First-principles data

| Formula | Symmetry | Case | Functional | Result |
|---|---|---|---|---|
| Y4GeBi2Te | P2/m | neutral Bi vacancy (site 1 of 2), 32-atom cell | r2SCAN+SOC | D(E) averaged from about 0.4 eV below to about 0.4 eV above E_F 0.257 states/eV per atom |
| Cu3Pt | #221 | Cr(Pt) defect, on 1 of 8 sublattice sites | PBEsol | substitution energy E_sub 1.5 eV |
| Ag4Pd2Ba | #139 | Va(Ag)[0] defect, 28-atom simulation cell, with respect to the elemental phases | PET-MAD-S 1.6 (machine-learned potential) | E_form 0.2 eV |
| Rb4IrO4 | C2/m | neutral O vacancy, 36-atom cell | PBEsol | cell spin magnetic moment 8 μ_B; highest spin magnetic moment among all atomic sites 1.177 μ_B |